Computed values

Ca2YAg [P4mm]
functional: DFT (PBEsol)
average volume per atom: 30.8 A^3/atom

(10-10)-oriented ZrTaCSn surface [P-3m1], slab thickness = 11.4 Å
functional: DFT (PBEsol)
electronic density of states near the Fermi level (within about 0.2 eV): 0.624 states/eV per atom

AgSbTe2 [P-3m1], Vac_Te (q = 0) (next to 3 Ag and 3 Sb), calculated in a cell of 36 atoms
functional: r2SCAN meta-GGA
avg. 1NN radial relaxation around the defect (+ outward, − inward): -0.692 Å
maximum atomic displacement in the host lattice: 2.600 Å

Sn2S3Te, P_S (site 2 of 3) in a sheet, 1 out of 18
functional: DFT (PBEsol)
remark: doubtful
work function: 5.31 eV

Tl2WCl4Br2 [C2/m]
functional: DFT-LDA
electronic density of states near the Fermi level (within about 0.4 eV): 0.784 states/eV per atom

AuGa2Se4 [P-42m], Ga_i (q = 0), 28-atom host supercell, chemical potentials taken from the elemental phases
functional: PET-MAD-S 1.6 (machine-learned potential)
defect formation enthalpy ΔH_f: -1.92 eV

Pt5Au [P4/mmm], Ni substituting for Pt (site 3 of 3), 20% Ni
functional: DFT (PBEsol)
electronic density of states near the Fermi level (within about 0.4 eV): 1.292 states/eV per atom
spin polarization around the Fermi energy: -15.36 %
maximum local spin moment: 0.712 Bohr magnetons

(101)-oriented Ti5Se4 surface [I4/m], slab thickness = 6.5 Å
functional: HSE06 hybrid DFT
remark: doubtful: it includes the strain energy of another functional's geometry
specific surface energy: 1.37 J/m2

TiMoAl2 [Imm2]
functional: WC
remark: doubtful: it includes the strain energy of another functional's geometry
formation energy per atom: -0.26 eV per atom

ScRh3B2 [P6/mmm], neutral B vacancy, 36-atom cell, from the pure elements
functional: r2SCAN meta-GGA
defect formation enthalpy ΔH_f: 0.46 eV

V3Mo [Fm-3m], Ti substituting for Mo, 1 in 8
functional: DFT (PBEsol)
energy of substitution: 0.50 eV

(010)-oriented Y2FeIrGa4 surface [Amm2], slab thickness = 8.4 Å
functional: HSE06 hybrid DFT
remark: not the ground state
work function: 4.02 eV